DFT results

## D022 VPd3 [I4/mmm, tetragonal], +3% shear strain between [100] and [001]
r2SCAN+rVV10 results
average DOS within approximately ±0.2 eV of the Fermi level: 0.811 states/eV per atom
avg. Fermi velocity vF: 3.330 10⁵ m/s
spin polarisation of the electronic states near the Fermi level: 43.07 %
highest spin magnetic moment among all atomic sites: 1.438 μ_B